DFT results

When alpha-ThSi2-type LaSi₂ in I4₁/amd is calculated with GGA-PBEsol (remark: not checked against measurements), the dimensionless electron–phonon coupling λel-ph is 0.547, the λtr along the a axis is 0.535, the λtr,c is 0.517 and the logarithmic mean phonon energy, ω_log is 19.6 meV.
We ran r²SCAN with spin–orbit coupling on Ni₂LuSi₂ in I4/mmm (remark: not checked against measurements) and found that its dimensionless electron–phonon coupling λel-ph is 0.411, its λtr along the a axis is 0.460, its λtr,c is 0.459 and its logarithmic mean phonon energy, ω_log is 20.1 meV.
We ran RPBE on Cu₂Mg in Fd-3m (remark: not checked against measurements) and found that its dimensionless electron–phonon coupling λel-ph is 0.226, its transport e-ph coupling strength λtr is 0.213 and its logarithmic mean phonon energy, ω_log is 16.2 meV.
When CrB-type NbB in Cmcm is calculated with r²SCAN (remark: not checked against measurements), the dimensionless electron–phonon coupling λel-ph is 0.251, the λtr along the a axis is 0.244, the transport electron-phonon coupling constant λtr along b is 0.253, the λtr,c is 0.245 and the logarithmic mean phonon energy, ω_log is 35.0 meV.
When A15 Mo3Si in Pm-3n is calculated with r²SCAN with spin–orbit coupling (remark: not checked against measurements), the dimensionless electron–phonon coupling λel-ph is 0.431, the transport e-ph coupling strength λtr is 0.413 and the logarithmic mean phonon energy, ω_log is 25.1 meV.
When Cu₂SrSi₂ in I4/mmm is calculated with RPBE (remark: not checked against measurements), the dimensionless electron–phonon coupling λel-ph is 0.289, the λtr along the a axis is 0.301, the λtr,c is 0.287 and the logarithmic mean phonon energy, ω_log is 19.6 meV.
When α-WSi₂ is calculated with r²SCAN with spin–orbit coupling (remark: not checked against measurements), the dimensionless electron–phonon coupling λel-ph is 0.0841, the λtr along the a axis is 0.0842, the λtr,c is 0.0687 and the logarithmic mean phonon energy, ω_log is 26.1 meV.
When Li2RhAl in F-43m is calculated with GGA-PBEsol (remark: not checked against measurements), the dimensionless electron–phonon coupling λel-ph is 0.273, the transport e-ph coupling strength λtr is 0.287 and the logarithmic mean phonon energy, ω_log is 19.8 meV.
When A15 SnMo₃ is calculated with r²SCAN with spin–orbit coupling (remark: not checked against measurements), the dimensionless electron–phonon coupling λel-ph is 0.474, the transport e-ph coupling strength λtr is 0.463 and the logarithmic mean phonon energy, ω_log is 20.4 meV.
We ran r²SCAN on orthorhombic Ni₂Si (remark: not checked against measurements) and found that its dimensionless electron–phonon coupling λel-ph is 0.316, its λtr along the a axis is 0.333, its transport electron-phonon coupling constant λtr along b is 0.328, its λtr,c is 0.342 and its logarithmic mean phonon energy, ω_log is 17.7 meV.
We ran r²SCAN on Os₂LaSi₂ in I4/mmm (remark: not checked against measurements) and found that its dimensionless electron–phonon coupling λel-ph is 0.262, its λtr along the a axis is 0.284, its λtr,c is 0.295 and its logarithmic mean phonon energy, ω_log is 17.3 meV.
We ran r²SCAN with spin–orbit coupling on Re₃N in P-6m2 (remark: not checked against measurements) and found that its dimensionless electron–phonon coupling λel-ph is 0.502, its λtr along the a axis is 0.541, its λtr,c is 0.544 and its logarithmic mean phonon energy, ω_log is 24.3 meV.
When RuLu in Pm-3m is calculated with r²SCAN (remark: not checked against measurements), the dimensionless electron–phonon coupling λel-ph is 0.361, the transport e-ph coupling strength λtr is 0.337 and the logarithmic mean phonon energy, ω_log is 12.9 meV.
When B2 ScAg in Pm-3m is calculated with r²SCAN with spin–orbit coupling (remark: not checked against measurements), the dimensionless electron–phonon coupling λel-ph is 0.395, the transport e-ph coupling strength λtr is 0.506 and the logarithmic mean phonon energy, ω_log is 10.1 meV.
When Rh₃Nb in P6₃/mmc is calculated with r²SCAN (remark: not checked against measurements), the dimensionless electron–phonon coupling λel-ph is 0.292, the λtr along the a axis is 0.282, the λtr,c is 0.297 and the logarithmic mean phonon energy, ω_log is 21.2 meV.
We ran GGA-PBEsol on In₃Mg in Pm-3m (remark: not checked against measurements) and found that its dimensionless electron–phonon coupling λel-ph is 0.528, its transport e-ph coupling strength λtr is 0.465 and its logarithmic mean phonon energy, ω_log is 7.84 meV.
We ran r²SCAN on D022 Al3Ti in I4/mmm (D022 structure) (remark: not checked against measurements) and found that its dimensionless electron–phonon coupling λel-ph is 0.171, its λtr along the a axis is 0.189, its λtr,c is 0.168 and its logarithmic mean phonon energy, ω_log is 30.8 meV.
When B2 AlPd in Pm-3m is calculated with r²SCAN (remark: not checked against measurements), the dimensionless electron–phonon coupling λel-ph is 0.431, the transport e-ph coupling strength λtr is 0.517 and the logarithmic mean phonon energy, ω_log is 14.1 meV.
When ScRu3C in Pm-3m is calculated with r²SCAN with spin–orbit coupling (remark: not checked against measurements), the dimensionless electron–phonon coupling λel-ph is 0.211, the transport e-ph coupling strength λtr is 0.234 and the logarithmic mean phonon energy, ω_log is 22.3 meV.
When Rh₃W in P6₃/mmc is calculated with r²SCAN with spin–orbit coupling (remark: not checked against measurements), the dimensionless electron–phonon coupling λel-ph is 0.411, the λtr along the a axis is 0.398, the λtr,c is 0.412 and the logarithmic mean phonon energy, ω_log is 20.7 meV.
We ran r²SCAN with spin–orbit coupling on ZrSi₂ in Cmcm (remark: not checked against measurements) and found that its dimensionless electron–phonon coupling λel-ph is 0.226, its λtr along the a axis is 0.225, its transport electron-phonon coupling constant λtr along b is 0.227, its λtr,c is 0.221 and its logarithmic mean phonon energy, ω_log is 27.7 meV.
We ran r²SCAN with spin–orbit coupling on LaPt in Cmcm (remark: not checked against measurements) and found that its dimensionless electron–phonon coupling λel-ph is 0.460, its λtr along the a axis is 0.455, its transport electron-phonon coupling constant λtr along b is 0.442, its λtr,c is 0.431 and its logarithmic mean phonon energy, ω_log is 8.49 meV.
We ran GGA-PBEsol on o-RuScSi (remark: not checked against measurements) and found that its dimensionless electron–phonon coupling λel-ph is 0.589, its λtr along the a axis is 0.600, its transport electron-phonon coupling constant λtr along b is 0.609, its λtr,c is 0.609 and its logarithmic mean phonon energy, ω_log is 18.6 meV.
We ran RPBE on D022 Ni₃Ta (remark: not checked against measurements) and found that its dimensionless electron–phonon coupling λel-ph is 0.156, its λtr along the a axis is 0.162, its λtr,c is 0.169 and its logarithmic mean phonon energy, ω_log is 18.4 meV.